DD-r2SCAN gives the C–W complex (C_{O}–W_{In}) in cubic In2O3 (in its lowest form at each charge) (remark: not checked against measurements) a lowest principal value of the elastic dipole (positive if it expands the crystal) (charge +1, Fermi level at the valence band top) of -2.5 eV, a middle principal value of the elastic dipole (positive if it expands the crystal) (charge +1, Fermi level at the valence band top) of -1.7 eV and a highest principal value of the elastic dipole (positive if it expands the crystal) (charge +1, Fermi level at the valence band top) of 0.6 eV.
r2SCAN meta-GGA gives Cr in an interstitial position in theta-Al2O3 (in the lowest form on its migration path) (remark: a rival form or path lies close; the supercell may bias an open shell's anisotropy; not checked against measurements) a lowest principal value of the elastic dipole (positive if it expands the crystal) (charge 0) of 9.6 eV, a middle principal value of the elastic dipole (positive if it expands the crystal) (charge 0) of 24.8 eV and a highest principal value of the elastic dipole (positive if it expands the crystal) (charge 0) of 28.9 eV.
DD-r2SCAN gives the Al–Zn complex (Al_{Sn}–Zn_{Sn}) in rutile SnO2 (in its lowest form at each charge) (remark: the pair may not be bound; not checked against measurements) a lowest principal value of the elastic dipole (positive if it expands the crystal) (charge -3, Fermi level at the valence band top) of -10.4 eV, a middle principal value of the elastic dipole (positive if it expands the crystal) (charge -3, Fermi level at the valence band top) of -5.1 eV and a highest principal value of the elastic dipole (positive if it expands the crystal) (charge -3, Fermi level at the valence band top) of -2.8 eV.
DD-r2SCAN predicts that a Mn-for-B substitution in zinc-blende BAs (in its lowest form at each charge) (remark: not checked against measurements) has a lowest principal value of the elastic dipole (positive if it expands the crystal) (charge 0) of 9.0 eV, a middle principal value of the elastic dipole (positive if it expands the crystal) (charge 0) of 18.2 eV and a highest principal value of the elastic dipole (positive if it expands the crystal) (charge 0) of 18.2 eV.
HSE06 hybrid DFT gives Al on C's site next to N on C's site in C [Fd-3m] (in its lowest form at each charge) a lowest principal value of the elastic dipole (positive if it expands the crystal) (charge -1, Fermi level at the valence band top) of 23.2 eV, a middle principal value of the elastic dipole (positive if it expands the crystal) (charge -1, Fermi level at the valence band top) of 27.2 eV and a highest principal value of the elastic dipole (positive if it expands the crystal) (charge -1, Fermi level at the valence band top) of 49.0 eV.
DD-r2SCAN gives the S–S complex (S_{O}–S_{O}) in α-quartz SiO2 (in its lowest form at each charge) (remark: depends on the cell's size; not checked against measurements) a lowest principal value of the elastic dipole (positive if it expands the crystal) (charge +2, Fermi level at the valence band top) of -4.7 eV, a middle principal value of the elastic dipole (positive if it expands the crystal) (charge +2, Fermi level at the valence band top) of 2.1 eV and a highest principal value of the elastic dipole (positive if it expands the crystal) (charge +2, Fermi level at the valence band top) of 12.8 eV.
DD-r2SCAN predicts that a vanadium-for-Zn substitution in wurtzite ZnO [P6_3mc] (in its lowest form at each charge) (remark: not checked against measurements) has a lowest principal value of the elastic dipole (positive if it expands the crystal) (charge +1, Fermi level at the valence band top) of 1.5 eV, a middle principal value of the elastic dipole (positive if it expands the crystal) (charge +1, Fermi level at the valence band top) of 3.5 eV and a highest principal value of the elastic dipole (positive if it expands the crystal) (charge +1, Fermi level at the valence band top) of 3.5 eV.
r2SCAN meta-GGA gives Ni on Hf's site in HfSiO4 [I41/amd] (in its lowest form at each charge) (remark: the supercell may bias an open shell's anisotropy; not checked against measurements) a lowest principal value of the elastic dipole (positive if it expands the crystal) (charge -1, Fermi level at the valence band top) of -6.4 eV, a middle principal value of the elastic dipole (positive if it expands the crystal) (charge -1, Fermi level at the valence band top) of -4.3 eV and a highest principal value of the elastic dipole (positive if it expands the crystal) (charge -1, Fermi level at the valence band top) of 0.8 eV.
DD-r2SCAN gives the Mg–Zn complex (Mg_{Al}–Zn_{Al}) in wurtzite AlN (in its lowest form at each charge) (remark: not checked against measurements) a lowest principal value of the elastic dipole (positive if it expands the crystal) (charge 0) of 9.0 eV, a middle principal value of the elastic dipole (positive if it expands the crystal) (charge 0) of 12.4 eV and a highest principal value of the elastic dipole (positive if it expands the crystal) (charge 0) of 17.2 eV.
HSE06 hybrid DFT gives a Mn-for-In substitution in zinc-blende InP [F-43m] (in its lowest form at each charge) a lowest principal value of the elastic dipole (positive if it expands the crystal) (charge 0) of -6.6 eV, a middle principal value of the elastic dipole (positive if it expands the crystal) (charge 0) of -1.5 eV and a highest principal value of the elastic dipole (positive if it expands the crystal) (charge 0) of -1.0 eV.
DD-r2SCAN predicts that the F–Sc complex (F_{N}–Sc_{Ga}) in wurtzite GaN (in its lowest form at each charge) (remark: not checked against measurements) has a lowest principal value of the elastic dipole (positive if it expands the crystal) (charge +2, Fermi level at the valence band top) of 7.3 eV, a middle principal value of the elastic dipole (positive if it expands the crystal) (charge +2, Fermi level at the valence band top) of 16.9 eV and a highest principal value of the elastic dipole (positive if it expands the crystal) (charge +2, Fermi level at the valence band top) of 17.8 eV.
DD-r2SCAN predicts that the S–W complex (S_{O}–W_{Hf}) in monoclinic HfO2 [P2_1/c] (in its lowest form at each charge) (remark: not checked against measurements) has a lowest principal value of the elastic dipole (positive if it expands the crystal) (charge +2, Fermi level at the valence band top) of -9.0 eV, a middle principal value of the elastic dipole (positive if it expands the crystal) (charge +2, Fermi level at the valence band top) of -0.8 eV and a highest principal value of the elastic dipole (positive if it expands the crystal) (charge +2, Fermi level at the valence band top) of 15.5 eV.
r2SCAN meta-GGA predicts that the Ga–Ge complex (Ga_{Zr}–Ge_{Zr}) in monoclinic ZrO2 (in its lowest form at each charge) (remark: not checked against measurements) has a lowest principal value of the elastic dipole (positive if it expands the crystal) (charge -1, Fermi level at the valence band top) of -18.2 eV, a middle principal value of the elastic dipole (positive if it expands the crystal) (charge -1, Fermi level at the valence band top) of -5.6 eV and a highest principal value of the elastic dipole (positive if it expands the crystal) (charge -1, Fermi level at the valence band top) of 1.6 eV.
r2SCAN meta-GGA gives the Sb–Te complex (Sb_{Si}–Te_{Si}) in c-Si (in its lowest form at each charge) a lowest principal value of the elastic dipole (positive if it expands the crystal) (charge +1, Fermi level at the valence band top) of 12.8 eV, a middle principal value of the elastic dipole (positive if it expands the crystal) (charge +1, Fermi level at the valence band top) of 12.8 eV and a highest principal value of the elastic dipole (positive if it expands the crystal) (charge +1, Fermi level at the valence band top) of 18.5 eV.
r2SCAN meta-GGA predicts that the Ge–Zr complex (Ge_{Y}–Zr_{Y}) in cubic Y2O3 [Ia-3] (in its lowest form at each charge) (remark: the supercell may bias an open shell's anisotropy; not checked against measurements) has a lowest principal value of the elastic dipole (positive if it expands the crystal) (charge -1, Fermi level at the valence band top) of -5.1 eV, a middle principal value of the elastic dipole (positive if it expands the crystal) (charge -1, Fermi level at the valence band top) of 3.1 eV and a highest principal value of the elastic dipole (positive if it expands the crystal) (charge -1, Fermi level at the valence band top) of 5.1 eV.
DD-r2SCAN gives the Ti–vacancy complex (Ti_{Mg}–Va_{Mg}) in rock-salt MgO (in its lowest form at each charge) (remark: not checked against measurements) a lowest principal value of the elastic dipole (positive if it expands the crystal) (charge 0) of -0.4 eV, a middle principal value of the elastic dipole (positive if it expands the crystal) (charge 0) of 1.2 eV and a highest principal value of the elastic dipole (positive if it expands the crystal) (charge 0) of 2.5 eV.
r2SCAN meta-GGA predicts that Cd on Ga's site next to S on P's site in zinc-blende GaP [F-43m] (in its lowest form at each charge) (remark: not checked against measurements) has a lowest principal value of the elastic dipole (positive if it expands the crystal) (charge 0) of 4.6 eV, a middle principal value of the elastic dipole (positive if it expands the crystal) (charge 0) of 5.5 eV and a highest principal value of the elastic dipole (positive if it expands the crystal) (charge 0) of 5.5 eV.
HSE06 hybrid DFT predicts that the Ca–N complex (Ca_{Ga}–N_{O}) in beta-Ga2O3 (in its lowest form at each charge) (remark: the supercell may bias an open shell's anisotropy; not checked against measurements) has a lowest principal value of the elastic dipole (positive if it expands the crystal) (charge +3, Fermi level at the valence band top) of 16.5 eV, a middle principal value of the elastic dipole (positive if it expands the crystal) (charge +3, Fermi level at the valence band top) of 23.8 eV and a highest principal value of the elastic dipole (positive if it expands the crystal) (charge +3, Fermi level at the valence band top) of 32.3 eV.
HSE06 hybrid DFT gives the Ti–vacancy complex (Ti_{Si}–Va_{Si}) in 4H-SiC (in its lowest form at each charge) (remark: not checked against measurements) a lowest principal value of the elastic dipole (positive if it expands the crystal) (charge -3, Fermi level at the valence band top) of 8.7 eV, a middle principal value of the elastic dipole (positive if it expands the crystal) (charge -3, Fermi level at the valence band top) of 13.2 eV and a highest principal value of the elastic dipole (positive if it expands the crystal) (charge -3, Fermi level at the valence band top) of 15.1 eV.
r2SCAN meta-GGA predicts that the S–vacancy complex (S_{As}–Va_{Ga}) in zinc-blende GaAs (in its lowest form at each charge) has a lowest principal value of the elastic dipole (positive if it expands the crystal) (charge -2, Fermi level at the valence band top) of -8.3 eV, a middle principal value of the elastic dipole (positive if it expands the crystal) (charge -2, Fermi level at the valence band top) of -8.3 eV and a highest principal value of the elastic dipole (positive if it expands the crystal) (charge -2, Fermi level at the valence band top) of -6.2 eV.
HSE06 hybrid DFT predicts that the C–N complex (C_{N}–N_{O}) in Si2N2O [Cmc2_1] (in its lowest form at each charge) (remark: the supercell may bias an open shell's anisotropy; not checked against measurements) has a lowest principal value of the elastic dipole (positive if it expands the crystal) (charge -1, Fermi level at the valence band top) of 5.5 eV, a middle principal value of the elastic dipole (positive if it expands the crystal) (charge -1, Fermi level at the valence band top) of 8.7 eV and a highest principal value of the elastic dipole (positive if it expands the crystal) (charge -1, Fermi level at the valence band top) of 11.2 eV.
HSEsol predicts that a vacancy of Ge next to a vacancy of Ge in diamond-cubic Ge [Fd-3m] (in its lowest form at each charge) (remark: the spin is unsure) has a lowest principal value of the elastic dipole (positive if it expands the crystal) (charge 0) of -20.4 eV, a middle principal value of the elastic dipole (positive if it expands the crystal) (charge 0) of -20.4 eV and a highest principal value of the elastic dipole (positive if it expands the crystal) (charge 0) of -2.4 eV.
DD-r2SCAN gives the Al–W complex (Al_{Zr}–W_{Hf}) in ordered Hf0.5Zr0.5O2 [Pc] (an ordered alloy, in its lowest form at each charge) (remark: not checked against measurements) a lowest principal value of the elastic dipole (positive if it expands the crystal) (charge +1, Fermi level at the valence band top) of -21.8 eV, a middle principal value of the elastic dipole (positive if it expands the crystal) (charge +1, Fermi level at the valence band top) of -13.8 eV and a highest principal value of the elastic dipole (positive if it expands the crystal) (charge +1, Fermi level at the valence band top) of -0.3 eV.
DD-r2SCAN predicts that the Be–Be complex (Be_{B}–Be_{B}) in BN [F-43m] (in its lowest form at each charge) (remark: the pair may not be bound; not checked against measurements) has a lowest principal value of the elastic dipole (positive if it expands the crystal) (charge -2, Fermi level at the valence band top) of 13.7 eV, a middle principal value of the elastic dipole (positive if it expands the crystal) (charge -2, Fermi level at the valence band top) of 15.1 eV and a highest principal value of the elastic dipole (positive if it expands the crystal) (charge -2, Fermi level at the valence band top) of 16.1 eV.
HSE06 hybrid DFT gives S on Zn's site in zinc-blende ZnS [F-43m] (in its lowest form at each charge) (remark: not checked against measurements) a lowest principal value of the elastic dipole (positive if it expands the crystal) (charge -1, Fermi level at the valence band top) of 3.5 eV, a middle principal value of the elastic dipole (positive if it expands the crystal) (charge -1, Fermi level at the valence band top) of 4.5 eV and a highest principal value of the elastic dipole (positive if it expands the crystal) (charge -1, Fermi level at the valence band top) of 8.1 eV.
DD-r2SCAN gives a Hg-for-Ge substitution in rutile GeO2 [P4_2/mnm] (in its lowest form at each charge) (remark: not checked against measurements) a lowest principal value of the elastic dipole (positive if it expands the crystal) (charge -2, Fermi level at the valence band top) of 22.5 eV, a middle principal value of the elastic dipole (positive if it expands the crystal) (charge -2, Fermi level at the valence band top) of 38.3 eV and a highest principal value of the elastic dipole (positive if it expands the crystal) (charge -2, Fermi level at the valence band top) of 39.7 eV.
HSE06 hybrid DFT predicts that F on O's site next to Y on Ti's site in anatase TiO2 [I41/amd] (in its lowest form at each charge) (remark: not checked against measurements) has a lowest principal value of the elastic dipole (positive if it expands the crystal) (charge 0) of 18.0 eV, a middle principal value of the elastic dipole (positive if it expands the crystal) (charge 0) of 19.8 eV and a highest principal value of the elastic dipole (positive if it expands the crystal) (charge 0) of 26.6 eV.
DD-r2SCAN predicts that the F–F complex (F_{O}–F_{O}) in wurtzite BeO [P6_3mc] (in its lowest form at each charge) (remark: not checked against measurements) has a lowest principal value of the elastic dipole (positive if it expands the crystal) (charge 0) of 3.5 eV, a middle principal value of the elastic dipole (positive if it expands the crystal) (charge 0) of 14.5 eV and a highest principal value of the elastic dipole (positive if it expands the crystal) (charge 0) of 19.8 eV.
HSEsol predicts that the Cl–vacancy complex (Cl_{O}–Va_{O}) in cuprite (Cu2O) (in its lowest form at each charge) (remark: not checked against measurements) has a lowest principal value of the elastic dipole (positive if it expands the crystal) (charge -1, Fermi level at the valence band top) of -14.4 eV, a middle principal value of the elastic dipole (positive if it expands the crystal) (charge -1, Fermi level at the valence band top) of -10.7 eV and a highest principal value of the elastic dipole (positive if it expands the crystal) (charge -1, Fermi level at the valence band top) of -3.4 eV.